First-principles data

Q: What does rev-vdW-DF2 give for Sc in place of one Rh atom 4.5 Å below the stepped Rh(211) surface?
A: The height of Sc relative to the top atomic plane of the clean surface is -4.53 Å, the Sc off-centering distance is 0.02 Å, the distance from the scandium atom to its nearest rhodium neighbor is 2.70 Å, the Bader charge on Sc is 1.43 e and the max. host atom displacement is 0.07 Å.